We ran DFT-PBEsol on orthorhombic PbSiCSn (space group Pmm2) and found that its average volume per atom is 22.2 Å³ per atom.

When monoclinic Sc5AlN6 (space group C2/m) (under biaxial strain of -1% in the (001) plane) is calculated with SevenNet-l3i5 (machine-learned potential), the average volume per atom is 10.9 Å³ per atom.

When tetragonal RhCuAl2 (space group P4/mmm) is calculated with DFT-PBE, the computed electronic band gap is 0.00 eV.

When monoclinic Ag5AuSn2 (space group Pm) is calculated with PET-OMat-S (machine-learned potential), the average volume per atom is 19.5 Å³ per atom.

We ran SevenNet-l3i5 (machine-learned potential) on monoclinic TaPO (space group C2/m) and found that its formation energy per atom is -1.33 eV/atom.

When TiNbO4 (space group Cmmm) (+4.5% shear strain between [001] and [010]) is calculated with DFT-PBEsol, the DOS near EF (about ±0.2 eV) is 0.569 states/eV per atom, the E_strain is 6.867 meV atom⁻¹ and the tangential stress is 4.440 GPa.

When monoclinic ordered Ta0.125Nb0.875C (space group P2/m) is calculated with DFT-PBEsol, the DOS near EF (about ±0.4 eV) is 0.353 states/eV per atom.

We ran MACE-MPA-0 (machine-learned potential) on cubic GaAs (under biaxial strain of +2% in the (110) plane) and found that its lowest zone-centre optic mode frequency (negative when imaginary) is 234.6 1/cm.

We ran DFT (r2SCAN) on inverse spinel MgGa2O4 (space group Imma) (-1.6% uniaxial deformation along [010]) (remark: doubtful) and found that its directionally averaged hole effective mass (harmonic mean) is 0.979 m_0.

When cubic Ti6Ni7Ga16 (space group Fm-3m) is calculated with DFT-PBEsol, the a is 11.71 angstrom, the ρ is 7.499 g cm⁻³, the mean nearest-neighbour (NN) spacing is 2.473 angstrom, the shortest Ni–neighbor distance in the first coordination shell is 2.413 angstrom and the distance from Ni to its farthest first-shell neighbor is 2.550 angstrom.

We ran GLLB-SC on orthorhombic Zn3WN4 (space group Pmc21) and found that its directionally averaged hole effective mass (harmonic mean) is 1.693 m_0.

We ran DFT-PBEsol on AuCu2In3 (space group P-3m1) and found that its DOS near EF (about ±0.4 eV) is 0.416 states/eV per atom.